First-principles data

r2SCAN+SOC run on Zr5Sn3 (space group P63/mcm), Sb_Sn, 1 in 12 finished: density of states within about 0.4 eV of the Fermi level = 0.604 states/eV per atom
HISS run on Zr3Ge (space group I-4), Nb_Zr (13-fold site), 8.33% Nb finished: density of states within about 0.4 eV of the Fermi level = 0.637 states/eV per atom
DFT (PBEsol) run on Pt3Cu2Al10 (space group I4/mmm) finished: density of states within about 0.4 eV of the Fermi level = 0.359 states/eV per atom
hybrid DFT (HSE06) run on L12 VIr3, W_Ir, 1 in 24 finished: density of states within about 0.4 eV of the Fermi level = 0.382 states/eV per atom
DFT (r2SCAN) run on Au3GaAl2 (space group P21/m), neutral Ga_i, 24-atom cell finished: density of states within about 0.4 eV of the Fermi level = 0.214 states/eV per atom
DFT (r2SCAN) run on Nb5WCN5 (space group Cm), neutral V_N (site 4 of 5), 36-atom cell finished: density of states within about 0.4 eV of the Fermi level = 0.260 states/eV per atom
DFT (r2SCAN) run on ZrCoPt2 (space group P4/mmm), neutral Co vacancy, 32-atom cell finished: density of states within about 0.4 eV of the Fermi level = 0.398 states/eV per atom, spin polarisation near the Fermi level = -53.49 %, net spin moment of the cell = 6.252 μB, largest spin moment on one atom = 1.433 μB
DFT (PBEsol) run on Y3NpH8 (space group Pm-3m) (remark: not the ground state) finished: density of states within about 0.4 eV of the Fermi level = 0.530 states/eV per atom, spin polarisation near the Fermi level = 52.28 %, shear modulus (Hill average) = 49.12 GPa, Young's modulus (Hill average) = 124.0 GPa, highest zone-centre vibration of the computed cell = 1135 cm⁻¹, largest spin moment on one atom = 2.959 μB
HSE03 run on Y6Se2S3 (space group C2/m) finished: density of states within about 0.4 eV of the Fermi level = 0.526 states/eV per atom
DFT (PBEsol) run on Zr5Sn3C (space group P63/mcm), In_Sn, 1 in 12 finished: density of states within about 0.4 eV of the Fermi level = 0.570 states/eV per atom
AM05 run on La2PdCuGe2 (space group P-6m2), Si substituting for Ge (next to 3 Pd), 5.56% Si (remark: doubtful) finished: density of states within about 0.4 eV of the Fermi level = 0.662 states/eV per atom
DFT (r2SCAN) run on Hf4PdGa (space group P4/mcc), Pt_Pd, 1 in 4 finished: density of states within about 0.4 eV of the Fermi level = 0.973 states/eV per atom
GFN1-xTB (tight binding) run on NbMo3S4Se4 (space group Pmm2), Te_Se (next to 3 Mo), 1 in 8 finished: density of states within about 0.4 eV of the Fermi level = 0.377 states/eV per atom
hybrid DFT (HSE06) run on LaYPd6 (space group P4/mmm) finished: density of states within about 0.4 eV of the Fermi level = 0.205 states/eV per atom
LAK run on Mg3Y3PdGa2 (space group P31m), neutral V_Y, 27-atom cell finished: density of states within about 0.4 eV of the Fermi level = 0.702 states/eV per atom
DFT (r2SCAN) run on Ba2InReO6 (space group Fm-3m) finished: density of states within about 0.4 eV of the Fermi level = 0.325 states/eV per atom, spin polarisation near the Fermi level = 99.98 %, largest spin moment on one atom = 1.584 μB
r2SCAN+rVV10 run on Ta4VCrC4 (space group R-3m), neutral H_i, 40-atom cell finished: density of states within about 0.4 eV of the Fermi level = 0.384 states/eV per atom, spin polarisation near the Fermi level = 17.22 %, net spin moment of the cell = 8.383 μB, largest spin moment on one atom = 2.127 μB
DFT (PBEsol) run on Zr2AgSe4 (space group I41/amd), Ti_Zr, 1 in 8 finished: density of states within about 0.4 eV of the Fermi level = 0.452 states/eV per atom, spin polarisation near the Fermi level = 8.57 %, net spin moment of the cell = 0.841 μB, largest spin moment on one atom = 0.462 μB
hybrid DFT (HSE06) run on molybdenum mononitride (space group P3m1), Ru_Mo, 1 in 18 finished: density of states within about 0.4 eV of the Fermi level = 0.408 states/eV per atom
HISS run on TlPdF3 (space group Pm-3m) finished: density of states within about 0.4 eV of the Fermi level = 0.228 states/eV per atom
DFT (LDA) run on AlB2-type HfB2 (space group P6/mmm), Mn substituting for Hf, 1 in 8 finished: density of states within about 0.4 eV of the Fermi level = 0.164 states/eV per atom, net spin moment of the cell = 3.065 μB, largest spin moment on one atom = 2.756 μB
BEEF-vdW run on YLu3Ni16Cd4 (space group P-43m) finished: density of states within about 0.4 eV of the Fermi level = 0.935 states/eV per atom, energy of mixing from YNi4Cd and LuNi4Cd in the F-43m structure = 0.211 meV/atom
hybrid DFT (HSE06) run on TaRu2Pt (space group P4/mmm), neutral Ta vacancy, 32-atom cell finished: density of states within about 0.4 eV of the Fermi level = 0.654 states/eV per atom
hybrid DFT (HSE06) run on WFeIr6 (space group P4/mmm) finished: density of states within about 0.4 eV of the Fermi level = 0.418 states/eV per atom, largest spin moment on one atom = 3.732 μB
DFT (PBEsol) run on Ga2S2Te, Bi substituting for Te in a sheet, 1 in 12 finished: density of states within about 0.4 eV of the Fermi level = 0.231 states/eV per atom
DFT (PBEsol) run on Mg2Ir3Zn3 (space group Amm2), neutral V_Ir (site 1 of 2), 24-atom cell finished: density of states within about 0.4 eV of the Fermi level = 0.464 states/eV per atom
DFT (PBEsol) run on Nb3CN2 (space group P21), H_N (site 1 of 2), 1 in 8 finished: density of states within about 0.4 eV of the Fermi level = 0.373 states/eV per atom
r2SCAN+SOC run on La3PdGa3Ge2 (space group P-62m) finished: density of states within about 0.4 eV of the Fermi level = 0.419 states/eV per atom
BLYP run on LaYCu4O8 (space group I-4) (remark: doubtful: the run may have ended in a false, metastable or unconverged electronic or spin state) finished: density of states within about 0.4 eV of the Fermi level = 0.443 states/eV per atom, largest spin moment on one atom = 0.000 μB
hybrid DFT (HSE06) run on SrCu3Ge2 (space group P63/mmc), neutral Sr_i, 36-atom cell finished: density of states within about 0.4 eV of the Fermi level = 0.319 states/eV per atom
BEEF-vdW run on Ta2WMo2 (space group Fmm2) finished: density of states within about 0.4 eV of the Fermi level = 0.630 states/eV per atom
BEEF-vdW run on CoCuAl2 (space group Fm-3m) finished: density of states within about 0.4 eV of the Fermi level = 0.522 states/eV per atom